First-principles data

We ran DFT (PBEsol) on GaB4P5 in Cm (+1.2% biaxial strain in the (001) plane) and found that its CBM effective mass is 0.30 m_0.
We ran WC on tetragonal SnSiO4 in I4_1/amd and found that its CBM effective mass is 0.28 m_0.
We ran DFT (PBEsol) on cubic BaTaSbO6 in F-43m (in the SrTaSbO6 lattice) and found that its CBM effective mass is 0.37 m_0.
We ran DFT-LDA on monoclinic ScInGa2O6 in Cm ((001) plane strained biaxially by +2%) and found that its CBM effective mass is 0.24 m_0.
When trigonal Ga2TeSe in P3m1 is calculated with DFT-LDA (remark: doubtful: the gap is so narrow that the bands may be inverted), the CBM effective mass is 0.06 m_0.
When tetragonal TiSi5N8 in I-4 is calculated with GFN1-xTB (tight binding), the CBM effective mass is 3.92 m_0.
We ran DFT (PBE) on tetragonal NaBiSn2O6 in P4mm (at p = 3 GPa) and found that its CBM effective mass is 0.27 m_0.
We ran DFT (PBE) on cubic CdZnIn4O8 in F-43m and found that its CBM effective mass is 0.16 m_0.
We ran DFT (PBE) on tetragonal HZO (HfZrO4) in P-4m2 (+3% uniaxial strain parallel to [001]) and found that its CBM effective mass is 0.98 m_0.
We ran BLYP on rhombohedral PbMg3S4 in R3m and found that its CBM effective mass is 0.84 m_0.
We ran r2SCAN+D3(BJ) on rhombohedral BiSbSTe2 in R3m and found that its CBM effective mass is 0.52 m_0.
We ran rev-vdW-DF2 on monoclinic indium monosulfide (InS) in C2/m ((001) plane strained biaxially by +1%) and found that its CBM effective mass is 0.26 m_0. Experiment gives unstrained InS (orthorhombic, Pnnm) an electron mass of 0.4 m_e.
We ran PBE+D3(BJ) on an isolated sheet of CuAlI4 (isotropic in-plane strain of -0.5%) and found that its CBM effective mass is 0.60 m_0.
We ran DFT-LDA on ScNbO4 in P-4m2 (remark: doubtful) and found that its CBM effective mass is 0.57 m_0.
When B-Nb2O5 in C2/c (-1% uniaxial strain along [100]) is calculated with DFT (PBEsol), the CBM effective mass is 1.19 m_0. As measured, unstrained Nb2O5 (phase not stated) has an electron mass of 3 m_e (density-of-states).
When tetragonal Au2ZnSiS4 in I-42m (at p = 4 GPa) is calculated with r2SCAN meta-GGA, the CBM effective mass is 0.16 m_0.
We ran DFT (PBE) on monoclinic Ge3Si3N8 in C2 (uniaxially strained by +2.4% along [001], zero transverse strain) and found that its CBM effective mass is 0.35 m_0.
We ran AM05 on tetragonal Pb5STe4 in I4/mmm and found that its CBM effective mass is 0.18 m_0.
We ran DFT-LDA on monoclinic Mg3ZnS4 in C2/m ((010) plane strained biaxially by -1.2%) and found that its CBM effective mass is 0.31 m_0.
When cubic perovskite lead zirconate is calculated with DFT (PBE), the CBM effective mass is 0.28 m_0.
When trigonal MgZn3S2Se2 in P3m1 (at p = 2 GPa) is calculated with PBE+D3(BJ), the CBM effective mass is 0.16 m_0.
When monoclinic CdZnS2 in Cm is calculated with DFT-LDA, the CBM effective mass is 0.15 m_0.
We ran DFT-LDA on matlockite-type SrFBr and found that its CBM effective mass is 0.50 m_0.
When monoclinic SnCSi2O8 in C2 ((001) plane strained biaxially by -2.25%) is calculated with DFT (PBEsol), the CBM effective mass is 0.66 m_0.